First-principles data

Within r2SCAN+rVV10, Ti:Hf₀.₅Zr₀.₅O₂ in the antipolar Pbca phase, 6.25 cation% Ti (Hf₁₅Zr₁₅Ti₂O₆₄ SQS supercell, one configuration, matched to the polar phase's (111) plane at -3% biaxial strain, own lowest-energy orientation) is found to have an ECN(Ti) of 6.4, a mean bond length of titanium atoms of 2.019 Å, an ECN(Hf) of 6.8, a mean bond length of hafnium atoms of 2.113 Å, an ECN(Zr) of 6.8 and a mean bond length of zirconium atoms of 2.123 Å.

Within r2SCAN+rVV10, titanium-doped tetragonal-phase ZrO₂ (P42/nmc), doping level 6.25% of cation sites (Zr₃₀Ti₂O₆₄ SQS supercell, one configuration, matched to the polar phase's (111) plane at 0% biaxial strain, own lowest-energy orientation) is found to have an ECN(Ti) of 4.5, a mean bond length of titanium atoms of 1.907 Å, an ECN(Zr) of 6.5, a mean bond length of zirconium atoms of 2.145 Å, an ECN(O) of 3.2 and a mean bond length of oxygen atoms of 2.127 Å.

monoclinic (P21/c) HfO2 with Ti on 6.25% of the cation sites (clamped to the polar phase's (001) plane at -3% biaxial strain, in its own lowest orientation, one quasi-random Hf30Ti2O64 cell) was studied in r2SCAN+rVV10, where its ECN(Ti) equals 5.9, its mean bond length of titanium atoms equals 1.989 Å, its ECN(Hf) equals 6.6, its mean bond length of hafnium atoms equals 2.097 Å, its ECN(O) equals 3.4 and its mean bond length of oxygen atoms equals 2.089 Å.